First-principles data

[r2SCAN+D3(BJ)] TaVPt14 (P4/mmm), neutral platinum monovacancy (site 2 of 5), 32 atoms per supercell: density of electronic states g(E) within roughly 0.4 eV on either side of the Fermi level = 0.910 states/eV per atom
[r2SCAN+SOC] Mg6ZnGa (C2/m), neutral magnesium monovacancy (next to 1 Ga, 10 Mg and 1 Zn), 32 atoms per supercell: density of electronic states g(E) within roughly 0.4 eV on either side of the Fermi level = 0.376 states/eV per atom
[r²SCAN] Ge5Sb3 (Pm-3m) (remark: doubtful): density of electronic states g(E) within roughly 0.4 eV on either side of the Fermi level = 0.466 states/eV per atom, shear modulus (VRH average) = 34.07 GPa, Hill-averaged Young's modulus = 87.73 GPa, isotropic Poisson ratio (VRH) = 0.287, speed of sound (longitudinal, polycrystalline) = 4.165 km s⁻¹, transverse sound velocity v_t of the polycrystalline aggregate = 2.275 km s⁻¹
[HSE06] MoAl4 (Cm): density of electronic states g(E) within roughly 0.4 eV on either side of the Fermi level = 0.261 states/eV per atom
[BLYP] TaIrSi (Pnma), neutral carbon interstitial, 24 atoms per supercell: density of electronic states g(E) within roughly 0.4 eV on either side of the Fermi level = 0.352 states/eV per atom
[vdW-DF3-opt1] TiBi2 (Fddd): density of electronic states g(E) within roughly 0.4 eV on either side of the Fermi level = 0.621 states/eV per atom
[PBEsol] Nb2Ir9Rh (P4/mmm), substitutional cobalt on the rhodium site, site fraction 1/4: density of electronic states g(E) within roughly 0.4 eV on either side of the Fermi level = 0.788 states/eV per atom, near-E_F spin polarization = -3.17 %
[N12] RhNi3Al4 (P4/mmm), substitutional cobalt on the nickel site (site 1 of 2), site fraction 1/12: density of electronic states g(E) within roughly 0.4 eV on either side of the Fermi level = 0.470 states/eV per atom
[r²SCAN] ZnGaSnSb3 (Imm2), neutral antimony-on-tin antisite defect, 30 atoms per supercell: density of electronic states g(E) within roughly 0.4 eV on either side of the Fermi level = 0.117 states/eV per atom
[PBEsol] Ca2PdAl3 (R-3m), neutral aluminum-on-calcium antisite defect, 24 atoms per supercell: density of electronic states g(E) within roughly 0.4 eV on either side of the Fermi level = 0.484 states/eV per atom
[r2SCAN+D3(BJ)] Sc3InS (R-3m), substitutional bismuth on the indium site, site fraction 1/7: density of electronic states g(E) within roughly 0.4 eV on either side of the Fermi level = 0.715 states/eV per atom
[LDA] Sc3ZrSn2 (P-4m2), substitutional hafnium on the zirconium site, site fraction 1/4: density of electronic states g(E) within roughly 0.4 eV on either side of the Fermi level = 0.906 states/eV per atom
[r2SCAN+SOC] CaYPd6 (P-6m2): density of electronic states g(E) within roughly 0.4 eV on either side of the Fermi level = 0.670 states/eV per atom
[r²SCAN] ZrZnInAl (Pmmm), substitutional gold on the zinc site, site fraction 1/8: density of electronic states g(E) within roughly 0.4 eV on either side of the Fermi level = 0.265 states/eV per atom
[BEEF-vdW] Cu5Ge (R32), substitutional gallium on the germanium site, site fraction 1/4: density of electronic states g(E) within roughly 0.4 eV on either side of the Fermi level = 0.286 states/eV per atom
[GAM] CaRuGa2 (R-3m), substitutional iridium on the ruthenium site, site fraction 1/8: density of electronic states g(E) within roughly 0.4 eV on either side of the Fermi level = 0.514 states/eV per atom
[r²SCAN] Ti5Au2Al (I4/mmm): density of electronic states g(E) within roughly 0.4 eV on either side of the Fermi level = 0.968 states/eV per atom
[r²SCAN] Ba7Bi3O2 (I4/mmm), neutral N interstitial, 24-atom cell: density of electronic states g(E) within roughly 0.4 eV on either side of the Fermi level = 0.327 states/eV per atom
[r2SCAN+SOC] Li8Pb3 (C2/m), Cd substituting for Pb (14-fold site), 1 in 9: density of electronic states g(E) within roughly 0.4 eV on either side of the Fermi level = 0.232 states/eV per atom
[r²SCAN] InAl3N3P (P3m1): density of electronic states g(E) within roughly 0.4 eV on either side of the Fermi level = 0.062 states/eV per atom
[HSE06] InBiO2 (R-3m), substitutional cadmium on the indium site, site fraction 1/7: density of electronic states g(E) within roughly 0.4 eV on either side of the Fermi level = 0.117 states/eV per atom
[optB88-vdW] NbW3Se5Te3 (P3m1): density of electronic states g(E) within roughly 0.4 eV on either side of the Fermi level = 0.258 states/eV per atom
[LDA] Mo3SnS6Se2 (P3m1), substitutional arsenic on the sulfur site (site 2 of 6), site fraction 1/18: density of electronic states g(E) within roughly 0.4 eV on either side of the Fermi level = 0.156 states/eV per atom
[r²SCAN] Cu2HgSnSe2Te2 (C2), substitutional indium on the tin site, with 16.7% indium: density of electronic states g(E) within roughly 0.4 eV on either side of the Fermi level = 0.277 states/eV per atom